First-principles data

When a zinc vacancy (V<sub>Zn</sub>) in zinc oxide (ZnO) (charge -1, spin 1/2, about Cs symmetry, nucleus: Zn with 4 O at 1.96 to 1.99 Å, 3.55 Å from the atom with the most spin, mean of 2 alike) is calculated with r2SCAN on HSE06 geometries (remark: the isotropic part lacks core polarization), the isotropic ⁶⁷Zn hyperfine coupling a is -2.03 MHz and the axial ⁶⁷Zn hyperfine coupling b (A∥ = a + 2b) is -0.02 MHz.
When a gallium vacancy paired with an oxygen vacancy (V<sub>Ga</sub>–V<sub>O</sub>) in IGZO (InGaZnO<sub>4</sub>) (P2/m, monoclinic) (Ga and Zn ordered in rows, charge 0, spin 1/2, on the O site with 2 Ga and 2 Zn at a mean 1.99 Å, about C1 symmetry, nucleus: Zn with 4 O at 1.96 to 1.99 Å, 1.99 Å from the atom with the most spin) is calculated with DD-PBE0 on HSE06 geometries (remark: the isotropic part lacks core polarization), the isotropic ⁶⁷Zn hyperfine coupling a is -16.3 MHz and the axial ⁶⁷Zn hyperfine coupling b (A∥ = a + 2b) is -1.28 MHz.
When Zn on Si's site next to interstitial Fe in diamond cubic Si (Fd-3m) (charge 0, spin 2, about Cs symmetry, nucleus: Zn with 4 Si at 2.29 to 2.48 Å and 1 Fe at 2.41 Å, part of the defect, 2.41 Å from the atom with the most spin) is calculated with HSE06 (remark: the isotropic part lacks core polarization), the isotropic ⁶⁷Zn hyperfine coupling a is -3.90 MHz and the axial ⁶⁷Zn hyperfine coupling b (A∥ = a + 2b) is -0.95 MHz.